{"formula": "YLuCuO2", "sg": "I4mm, no. 107", "xc": "PBEsol", "atomic volume [Å³/atom]": 16.6}
{"formula": "CdSnZn2Te4", "sg": "I-4, no. 82", "xc": "PET-OMAD-S (machine-learned potential)", "atomic volume [Å³/atom]": 33.2}